Simulation summary

InCu2Gd2 (P4/mbm, No. 127) by r2SCAN meta-GGA => ΔHf -0.39 eV atom⁻¹
Be2V2CN2 (P-3m1, No. 164) by r2SCAN+rVV10 => crystallographic density Dx 4.89 g/cm^3, energy relative to competing phases 158 meV per atom, cohesion energy 5.93 eV atom⁻¹, D(EF) 0.21 per eV per atom
NbFeLi3O5 (P1, No. 1) by r2SCAN+U => maximum atomic magnetic moment μ_max 3.45 μ_B, volume magnetization μ0M 0.00 T, E(lowest non-FM order) − E(FM) -20 meV per magnetic atom
MnBr2 (P-3m1, No. 164) by r2SCAN+rVV10 => mean atomic volume 25.6 Å3/atom
HfFe4N5 (R3m, No. 160) by r2SCAN meta-GGA => magnetic moment 0.00 μB per atom
V3MgO6 (R3, No. 146) by r2SCAN+rVV10 => maximum atomic magnetic moment μ_max 1.35 μ_B, volume magnetization μ0M 0.59 T, E(lowest non-FM order) − E(FM) 24.4 meV per magnetic atom
NiTeO3 (R-3, No. 148) by r2SCAN+rVV10 => ΔHf -1.16 eV atom⁻¹
NiNaH3 (Pm-3m, No. 221) by r2SCAN+rVV10 => mean atomic volume 7.5 Å3/atom